Simulation summary

formula, symmetry, theory, remark, bulk over shear modulus, longitudinal sound speed [km/s], transverse sound speed [km/s], mean sound speed [km/s], Debye temperature [K], minimum lattice thermal conductivity [W/(m K)]
BaCu2V2O8, I-42d, r2SCAN, -, 1.70, 4.90, 2.81, 3.12, 397, 1.1
cubic Ti3Cu3O, #227, r2SCAN, "metallic, and in good metals electrons carry most of the heat", 2.03, 6.44, 3.51, 3.92, 503, 1.4
orthorhombic Ta2Nb2Pd, #69, r2SCAN, "metallic, and in good metals electrons carry most of the heat", 4.25, 4.49, 1.90, 2.15, 247, 0.69
orthorhombic YAsSe, #62, r2SCAN, "metallic, and in good metals electrons carry most of the heat", 1.51, 4.98, 2.95, 3.27, 345, 0.76